Calculated properties

optPBE-vdW gives Zn3Se2Te (P3m1) a lowest optical phonon at the zone centre (negative if imaginary) of 35.41 cm⁻¹.

SevenNet-0 (machine-learned potential) predicts that AlBiO3 (#12) (+1% biaxial strain in the (001) plane) has a lowest optical phonon at the zone centre (negative if imaginary) of 64.25 cm⁻¹.

DFT-PBEsol predicts that PbZn2CdSe2Te2 (#8) has a lowest optical phonon at the zone centre (negative if imaginary) of 26.26 cm⁻¹.

DFT-PBEsol gives Rb2ScInBr6 (#148) a lowest optical phonon at the zone centre (negative if imaginary) of 25.80 cm⁻¹, a mean electronic relative permittivity of 3.958 and a long-wavelength refractive index (mean over directions) of 1.989.